First-principles data

α-cristobalite SiO2(101) slab with single (Q3) silanols at a coverage of 4.9 nm⁻², Si atom (in C3H9O3Si; bonded to O and 2 C, and to O of the surface) of the adsorbed product of the step O-SiMe3* + O3 → O-SiMe2(OOOMe)* (earlier: SiMe3(NMe2) binds at O-H and loses NMe2 as HNMe2), coverage 0.61 per nm² | PBEsol ΔSCF on r2SCAN+rVV10 geometries (remark: not checked against measurements; the product may have lower forms) | Si 2p3/2 core-electron binding energy shift (ΔCEBE) from Si attached to N and 3 C in an isolated Me3SiNMe2 molecule: 1.51 eV
β-Si3N4(0001) with 6.0 NH2 and 6.0 NH per nm², Si atom (bonded to 3 Cl and Si) of intact adsorbed Si2Cl6, coverage 0.67 per nm² | HSE06 ΔSCF on r2SCAN+rVV10 geometries (remark: not checked against measurements) | BE(Si 2p3/2) − BE(Si 2p3/2, Si bonded to 3 Cl and Si in Si2Cl6 gas): -2.53 eV
(2×2) phase of fcc-site O on Ir(111) at 1/4 ML coverage, Si atom (bonded to 3 H and N; one of 3 alike) of intact adsorbed trisilylamine, coverage 0.98 per nm² | PBEsol ΔSCF on r2SCAN+rVV10 geometries (remark: not checked against measurements; at best metastable, as a reacted form is lower) | ΔEB(Si 2p3/2) relative to Si bound to 3 H and N in gaseous SiH3(NSi2H6), after adding the work function Φ of the adsorbate-free surface: -0.88 eV
bare RuAl(110), Si atom (bonded to 2 C and 2 Cl) of intact adsorbed SiMe2Cl2, coverage 1.00 per nm² | RPBE ΔSCF on r2SCAN+rVV10 geometries (remark: not checked against measurements; at best metastable, as a reacted form is lower) | core-level Si 2p3/2 binding-energy shift (relative to Si bonded to 2 C and 2 Cl in gaseous SiMe2Cl2, after adding the adsorbate-free surface's work function): -1.10 eV
bare monoclinic ZrO2(-111), Si atom (in C3H9Si; bonded to 3 C, and to O of the surface) of reacted SiMe3Cl (split into C3H9Si (on O) and Cl (on Zr)), coverage 0.75 per nm² | HSE06 ΔSCF on r2SCAN+rVV10 geometries (remark: not checked against measurements; other products may be lower) | ΔEB(Si 2p3/2) relative to Si bound to one Cl and 3 C in gaseous (CH3)3SiCl: -1.02 eV
clean NiSi(010) (Pnma setting, b the shortest axis), Si atom (bonded to C and 3 Cl, and to Si of the surface) of intact adsorbed SiMeCl3, coverage 0.89 per nm² | r2SCAN ΔSCF on r2SCAN+rVV10 geometries (remark: not checked against measurements; the thin slab distorts; the surface is metastable, as it has a lower form; at best metastable, as a reacted form is lower) | core-level Si 2p3/2 binding-energy shift (relative to Si bonded to C and 3 Cl in gaseous SiMeCl3, after adding the adsorbate-free surface's work function): -3.04 eV | initial-state part of the Si 2p3/2 shift (relative to Si bonded to C and 3 Cl in gaseous SiMeCl3, after adding the adsorbate-free surface's work function): -0.15 eV | final-state (screening) part of the Si 2p3/2 shift (relative to Si bonded to C and 3 Cl in gaseous SiMeCl3, after adding the adsorbate-free surface's work function): -2.89 eV
bare, unpassivated amorphous InGaZnO4, Si atom (bonded to 3 Cl, and to O of the surface) of intact adsorbed SiHCl3, coverage 0.86 per nm² | HSE06 ΔSCF on r2SCAN+rVV10 geometries (remark: not checked against measurements; one small patch, and a learned potential made the glass; partly dissociated, with a bond stretched by over 18%; at best metastable, as a reacted form is lower) | shift in silicon 2p3/2 binding energy from that of silicon bonded to H and 3 Cl in SiHCl3 vapour: -0.20 eV
bare Mo(110), Si atom (in SiH; bonded to H, and to 4 Mo of the surface) of reacted SiH2 (split into SiH (on Mo) and H (on Mo)), coverage 0.89 per nm² | r2SCAN ΔSCF on r2SCAN+rVV10 geometries (remark: not checked against measurements; other products may be lower) | XPS chemical shift of Si 2p3/2 vs. Si bonded to 2 H in SiH2(g) (adsorbate-free surface work function added): -5.02 eV | initial-state Si 2p3/2 binding energy shift (vs. Si bound to 2 H in gaseous SiH2, work function of the adsorbate-free surface added): -0.47 eV | relaxation contribution to the Si 2p3/2 chemical shift relative to Si bonded to 2 H in the free SiH2 molecule, after addition of the adsorbate-free substrate's work function: -4.55 eV
bare Si(100), with buckled dimers (p(2×2)), Si atom (bonded to 2 F, and to 2 Si of the surface) of intact adsorbed SiF2, coverage 0.85 per nm² | HSE06 ΔSCF on r2SCAN+rVV10 geometries (remark: not checked against measurements) | EB(Si 2p3/2) − EB(Si 2p3/2 of Si bonded to 2 F in gas-phase SiF2): -3.72 eV
pristine C54 TiSi2(001), Si atom (in SiH2; bonded to 2 H, and to 2 Si and Ti of the surface) of reacted SiH2Cl2 (split into SiH2 (on Si and Ti) and 2 × Cl (on Ti)), coverage 0.64 per nm² | r2SCAN ΔSCF on r2SCAN+rVV10 geometries (remark: not checked against measurements; the thin slab distorts; the surface is metastable, as it has a lower form; other products may be lower) | chemical shift of the silicon 2p3/2 binding energy relative to Si with 2 H and 2 Cl neighbours in SiH2Cl2 vapour, with the surface's pre-adsorption work function added: -5.69 eV | Si 2p3/2 core-level shift in the initial-state approximation, referenced to Si with 2 H and 2 Cl bonded neighbors in gaseous SiH2Cl2, with the pre-adsorption work function added: -2.10 eV | final-state (screening) part of the Si 2p3/2 shift (relative to Si bonded to 2 H and 2 Cl in gaseous SiH2Cl2, after adding the adsorbate-free surface's work function): -3.59 eV
Ru(0001) with one hcp-bound O atom per four top-layer Ru atoms (2×2 periodicity), Si atom (bonded to 4 O) of intact adsorbed Si(OEt)4, coverage 0.99 per nm² | RPBE ΔSCF on r2SCAN+rVV10 geometries (remark: not checked against measurements; the hole is probably overscreened in this small cell) | core-level Si 2p3/2 binding-energy shift (relative to Si bonded to 4 O in gaseous Si(OEt)4, after adding the adsorbate-free surface's work function): 0.47 eV
amorphous Al2O3 with 7.2 OH per nm², Si atom (bonded to 3 Cl and Si, and to O of the surface) of intact adsorbed Si2Cl6, coverage 0.90 per nm² | HSE06 ΔSCF on r2SCAN+rVV10 geometries (remark: not checked against measurements; one small patch, and a learned potential made the glass; the surface is metastable, as it has a lower form; a bond of the surface opens) | BE(Si 2p3/2) − BE(Si 2p3/2, Si bonded to 3 Cl and Si in Si2Cl6 gas): -1.26 eV
clean (-111) face of HfO2 in the monoclinic phase, Si atom (in Cl3Si; bonded to 3 Cl, and to O of the surface) of reacted SiCl4 (split into Cl3Si (on Hf and O) and Cl (on Hf)), coverage 0.76 per nm² | HSE06 ΔSCF on r2SCAN+rVV10 geometries (remark: not checked against measurements; other products may be lower) | EB(Si 2p3/2) − EB(Si 2p3/2 of Si bonded to 4 Cl in gas-phase SiCl4): -1.15 eV
clean TiN(100) surface, Si atom (bonded to 4 F, and to N of the surface) of intact adsorbed SiF4, coverage 0.86 per nm² | RPBE ΔSCF on r2SCAN+rVV10 geometries (remark: not checked against measurements) | XPS chemical shift of Si 2p3/2 vs. Si bonded to 4 F in SiF4(g) (adsorbate-free surface work function added): -5.09 eV
OH-terminated anatase TiO2(001) (4.7 terminal OH nm⁻²), Si atom (bonded to N and 3 C) of intact adsorbed SiMe3(NMe2), coverage 0.78 per nm² | PBEsol ΔSCF on r2SCAN+rVV10 geometries (remark: not checked against measurements; the real surface's full reconstruction is left out; at best metastable, as a reacted form is lower) | Si 2p3/2 core-electron binding energy shift (ΔCEBE) from Si attached to N and 3 C in an isolated Me3SiNMe2 molecule: 0.00 eV
bare CoSi2(111) slab whose topmost trilayer is Si–Co–Si, Si atom (in SiH2; bonded to 2 H, and to Co and 2 Si of the surface) of reacted SiH2I2 (split into SiH2 (on Co and Si) and 2 × I (on Co and Si)), coverage 0.91 per nm² | PBEsol ΔSCF on r2SCAN+rVV10 geometries (remark: not checked against measurements; other products may be lower) | chemical shift of the silicon 2p3/2 binding energy relative to Si with 2 H and 2 I neighbours in SiH2I2 vapour, with the surface's pre-adsorption work function added: -3.22 eV
clean NiAl(110) surface, Si atom (bonded to F and 3 C) of intact adsorbed SiMe3F, coverage 1.08 per nm² | RPBE ΔSCF on r2SCAN+rVV10 geometries (remark: not checked against measurements; the hole is probably overscreened in this small cell) | core-level Si 2p3/2 binding-energy shift (relative to Si bonded to F and 3 C in gaseous SiMe3F, after adding the adsorbate-free surface's work function): -0.21 eV
pristine copper (111) substrate, Si atom (bonded to H and 3 N) of intact adsorbed SiH(NMe2)3, coverage 1.14 per nm² | RPBE ΔSCF on r2SCAN+rVV10 geometries (remark: not checked against measurements) | core-level Si 2p3/2 binding-energy shift (relative to Si bonded to H and 3 N in gaseous SiH(NMe2)3, after adding the adsorbate-free surface's work function): -0.31 eV
pristine rhodium (111) substrate, Si atom (in ClSi; bonded to Cl, and to 3 Rh of the surface) of reacted SiCl2 (split into ClSi (on Rh) and Cl (on Rh)), coverage 1.01 per nm² | RPBE ΔSCF on r2SCAN+rVV10 geometries (remark: not checked against measurements; other products may be lower) | XPS chemical shift of Si 2p3/2 vs. Si bonded to 2 Cl in SiCl2(g) (adsorbate-free surface work function added): -4.47 eV
adsorbate-free cubic-phase TaN(100) with structural distortion, Si atom (in C3H9Si; bonded to 3 C, and to N of the surface) of reacted SiMe3(NMe2) (split into C3H9Si (on N) and C2H6N (on Ta)), coverage 0.65 per nm² | PBEsol ΔSCF on r2SCAN+rVV10 geometries (remark: not checked against measurements; the thin slab distorts; the surface is metastable, as it has a lower form; the slab is probably too thin, so it may be 0.4 eV off; other products may be lower) | core-level Si 2p3/2 binding-energy shift (relative to Si bonded to N and 3 C in gaseous SiMe3(NMe2), after adding the adsorbate-free surface's work function): -1.08 eV
bare GaN(10-10), Si atom (in C4H12NSi; bonded to 2 C and N, and to N of the surface) of reacted SiMe3(NMe2) (split into C4H12NSi (on Ga and N) and CH3 (on Ga)), coverage 1.01 per nm² | PBEsol ΔSCF on r2SCAN+rVV10 geometries (remark: not checked against measurements; other products may be lower) | Si 2p3/2 core-electron binding energy shift (ΔCEBE) from Si attached to N and 3 C in an isolated Me3SiNMe2 molecule: 0.51 eV